Simulation summary

r2SCAN predicts that CaBO2(OH) (#14) (at 300 K) has a median mean free path of heat-carrying phonons of 21 nm, a thermal-conductivity-weighted median phonon group velocity of 3.3 km s⁻¹ and a thermal-conductivity-weighted median phonon lifetime of 5.9 ps. r²SCAN+U predicts that KFeCl3 (Pnma) (at 300 K) has a median mean free path of heat-carrying phonons of 6.9 nm, a thermal-conductivity-weighted median phonon group velocity of 2.0 km s⁻¹ and a thermal-conductivity-weighted median phonon lifetime of 3.3 ps.